Computed values

Calculations on Mn5Ir in Cmmm, #65 with PBEsol+SOC yield a net magnetic moment μ of 0.00 Bohr magnetons per atom.
With PBEsol, we obtain for LuNi2TaO6 in R3, #146 a net magnetic moment μ of 0.00 Bohr magnetons per atom.
With r2SCAN, we obtain for Cd3MnTe4 in R3m a net magnetic moment μ of 0.62 Bohr magnetons per atom.
With PBEsol+SOC, we obtain for LiLa2FeO6 in R-3 (remark: not the ground state) a net magnetic moment μ of 0.30 Bohr magnetons per atom.